{"compound": "IrCo3Sc2", "space_group": "R-3m, #166", "method": "DFT (LDA)", "average DOS within approximately ±0.2 eV of the Fermi level [states/eV per atom]": 1.119}
{"compound": "FeB-type HfSi", "space_group": "Pnma", "system": "+1.5% biaxial strain in the (100) plane, other dimensions held", "method": "DFT-r2SCAN", "⟨d_NN⟩ [angstrom]": 2.606, "d_min(Si–first shell) [angstrom]": 2.489, "longest Si bond length in the first coordination shell [angstrom]": 2.895}
{"compound": "YInAl2N4", "space_group": "I-4", "method": "DFT-r2SCAN", "remark": "doubtful", "harmonic mean of the directional hole effective masses [m_0]": 1.350}
{"compound": "LaSH", "space_group": "P-6m2, #187", "method": "PET-OMAD-S (machine-learned potential)", "volume per atom [Å³/atom]": 17.8}
{"compound": "NiAgYB2C", "space_group": "I-4m2, #119", "method": "DFT (LDA)", "volume per atom [Å³/atom]": 11.7}
{"compound": "Si4Ge3Sn", "space_group": "Cm, #8", "system": "biaxial ε_∥ = -2%, (001) plane", "method": "DFT-r2SCAN", "volume per atom [Å³/atom]": 22.8}
{"compound": "RbLi2PSeS3", "space_group": "Cm, #8", "method": "PET-OMat-S (machine-learned potential)", "isotropic shear modulus μ (Hill approximation) [GPa]": 12.98, "E_VRH [GPa]": 33.39, "highest zone-center phonon frequency of the computed cell [cm^-1]": 518.3, "formation energy referenced to the I-42m phases of Li2RbPS4 and Li2RbPSe4 [meV/atom]": 2.646, "Poisson's ratio (Voigt–Reuss–Hill average)": 0.286, "aggregate compressional wave velocity V_P [km/s]": 4.040}
{"compound": "Pt5ZrSb", "space_group": "P4/mmm, #123", "method": "DFT-PBEsol", "bulk modulus [GPa]": 198}
{"compound": "Sb3O4I", "space_group": "P4/mmm, #123", "method": "MACE-MPA-0 (machine-learned potential)", "elastic modulus C44 [GPa]": 18.80, "Poisson's ratio (Voigt–Reuss–Hill average)": 0.322, "aggregate compressional wave velocity V_P [km/s]": 4.317, "isotropic aggregate V_S [km/s]": 2.213, "θ_D from elastic constants [K]": 281.2}
{"compound": "Mo2WNbSi8", "space_group": "P4/mmm, #123", "method": "HISS", "volume per atom [Å³/atom]": 13.4}
{"compound": "ZrPdSi", "space_group": "Pnma", "method": "DFT (LDA)", "remark": "doubtful: it includes the strain energy of another functional's geometry", "enthalpy of formation [eV per atom]": -1.08}
{"compound": "Sr4Sb2O", "space_group": "I4mm, #107", "system": "(001) in-plane biaxial strain of +2.4%, no out-of-plane cell relaxation", "method": "DFT-PBEsol", "theoretical lowest direct bandgap [eV]": 1.090}